First-principles data

## a-SiO2 surface with OH coverage of 4.1 nm⁻², etch step (*O)SiF3 + SF4(g) → *OSF3 + SiF4(g) (SF4 breaking the last Si-O back bond; once the site has reacted with 2 HF), at the Si that starts bonded to F at 1.56, F at 1.57, F at 1.57 and O at 1.60 Å, whose 1.60 Å bond breaks, 1.45 nm² cell
transition-state theory on rev-vdW-DF2//r2SCAN+rVV10 results
remark: r2SCAN+rVV10 missed its lab check on barriers; one patch of a glass that a learned potential made; one site of one small amorphous model; the products lie above the transition state; the surface is metastable, as it has a lower form
log₁₀ of the barrier-crossing rate (s⁻¹ per free site) from the gas phase at 25 °C and 1 Torr: -3.3
log₁₀ of the barrier-crossing rate (s⁻¹ per free site) from the gas phase at 250 °C and 1 Torr: -1.8
log₁₀ of the barrier-crossing rate (s⁻¹ per free site) from the gas phase at 600 °C and 1 Torr: -0.8
base-10 logarithm of the first-order rate constant in s⁻¹ for reaction of the adsorbed reactant at 25 °C: 1.6
base-10 logarithm of the first-order rate constant in s⁻¹ for reaction of the adsorbed reactant at 250 °C: 5.7
base-10 logarithm of the first-order rate constant in s⁻¹ for reaction of the adsorbed reactant at 600 °C: 7.8

## Si(001)-2x1:H, reaction GeCl4(g) + H* → GeCl3* + HCl(g) (exchange with a surface group; the two bonds swap partners) at a surface Si atom, 2.36 nm² cell
transition-state theory on r2SCAN+rVV10 results
remark: not checked against measurements
log10 r (r in s⁻¹ per free site), from the gas phase at 1 Torr and 400 °C: -7.4
log10 r (r in s⁻¹ per free site), from the gas phase at 1 Torr and 600 °C: -5.0
log10 r (r in s⁻¹ per free site), from the gas phase at 1 Torr and 800 °C: -3.5
log10 r (r in s⁻¹ per free site), from the gas phase at 1 Torr and 1000 °C: -2.4
log₁₀ of the first-order rate constant for reaction from the adsorbed state, in s⁻¹, at 400 °C: 1.5
log₁₀ of the first-order rate constant for reaction from the adsorbed state, in s⁻¹, at 600 °C: 4.3

## bare Ag(111), etch step HF(g) → F (on 1 Ag) + H (on 3 Ag) (HF breaking its H-F bond), 1.15 nm² cell
transition-state theory on RPBE//r2SCAN+rVV10 results
remark: not checked against measurements
log10 r (r in s⁻¹ per free site) from the gas phase at 1 Torr, 25 °C: -19.1
log10 r (r in s⁻¹ per free site) from the gas phase at 1 Torr, 250 °C: -9.4
log10 r (r in s⁻¹ per free site) from the gas phase at 1 Torr, 600 °C: -4.0

## bare β-Si3N4(0001), etch step *Si + *NH2 + HCl(g) → *Si-Cl + NH3(g) (HCl turning NH2 into NH3; once the site has reacted with 2 HCl), 1.50 nm² cell
transition-state theory on HSE06-D3(BJ)//r2SCAN+rVV10 results
remark: not checked against measurements; the products lie above the transition state; the surface is metastable, as it has a lower form
log₁₀ of the barrier-crossing rate (s⁻¹ per free site) from the gas phase at 250 °C and 1 Torr: 4.3
log₁₀ of the barrier-crossing rate (s⁻¹ per free site) from the gas phase at 600 °C and 1 Torr: 3.8
base-10 logarithm of the first-order rate constant in s⁻¹ for reaction of the adsorbed reactant at 25 °C: 3.8
base-10 logarithm of the first-order rate constant in s⁻¹ for reaction of the adsorbed reactant at 250 °C: 7.7
base-10 logarithm of the first-order rate constant in s⁻¹ for reaction of the adsorbed reactant at 600 °C: 9.8